DFT results

[r2SCAN+rVV10] amorphous HfO2 with 6.7 OH per nm², reaction SiMe3(NEt2) → SiMe3* + NEt2* (with one of the surface's OH pulled off it and onto the Si, so that the unit has no bond to the surface; SiMe3(NEt2) = (diethylamino)trimethylsilane), 1.19 nm² cell (remark: one patch of a glass that a learned potential made): Bader charge of the reacting Hf atom at the transition state = 2.73 e, Bader charge of the reacting O atom at the transition state = -1.43 e, Bader charge of the reacting Si atom at the transition state = 2.96 e, Bader charge of the reacting N atom at the transition state = -1.23 e
[r2SCAN+rVV10] clean (111) facet of Rh, reaction HfCl4 → HfCl3* + Cl* at a full inhibitor layer of (dimethylamino)trimethylsilane (bound by SiMe3(NMe2) → SiC5H14N* + ½ H2; 2.0 per nm²), less one molecule per cell,, 0.99 nm² cell (remark: r2SCAN+rVV10's magnetism here may be an artefact): Bader charge of the reacting Hf atom at the transition state = 2.16 e, Bader charge of the reacting Cl atom at the transition state = -0.49 e
[r2SCAN+rVV10] clean (110) facet of W, reaction HfCl4 → HfCl3* + Cl* at a full inhibitor layer of 1,2-ethanedithiol (bound by ethanedithiol → C2H5S2* + ½ H2; 3.4 per nm²), less one molecule per cell,, 1.48 nm² cell (remark: an unconfirmed saddle): Bader charge of the reacting Hf atom at the transition state = 2.06 e, Bader charge of the reacting Cl atom at the transition state = -0.65 e
[r2SCAN+rVV10] clean (0001) facet of Ru, reaction Hf(NMe2)4 → Hf(NMe2)3* + NMe2* (Hf(NMe2)4 = tetrakis(dimethylamido)hafnium) at a full inhibitor layer of diethyl disulfide (bound by Et2S2 → 2 C2H5S*; 2.5 per nm²), less one molecule per cell,, 1.57 nm² cell: Bader charge of the reacting Hf atom at the transition state = 2.31 e, Bader charge of the reacting N atom at the transition state = -1.14 e
[r2SCAN+rVV10] bare NiSi(010), in the setting Pnma, whose b is the shortest axis, reaction Hf(NMe2)4 → Hf(NMe2)3* + NMe2* (Hf(NMe2)4 = tetrakis(dimethylamido)hafnium) at a full inhibitor layer of aniline (bound by aniline → C6H6N* + H*; 2.7 per nm²), less one molecule per cell,, 1.13 nm² cell (remark: an unconfirmed saddle; the slab has a lower form): Bader charge of the reacting Hf atom at the transition state = 2.38 e, Bader charge of the reacting N atom at the transition state = -1.23 e
[r2SCAN+rVV10] clean (111) facet of Ir, reaction Hf(NMe2)4 → Hf(NMe2)3* + NMe2* (Hf(NMe2)4 = tetrakis(dimethylamido)hafnium), 1.02 nm² cell (remark: crowded by its periodic images; the saddle may be that of another motion): Bader charge of the reacting Hf atom at the transition state = 2.28 e, Bader charge of the reacting N atom at the transition state = -1.02 e